atomic O adsorbed on α-cristobalite SiO2(101) with 4.9 F per nm², coverage 0.61 per nm² by ωB97M-V//r2SCAN+rVV10 (remark: not checked against measurements; a bond of the surface opens) → binding energy to the surface (negative if bound) -0.96 eV, adsorption energy relative to ½ O2 1.71 eV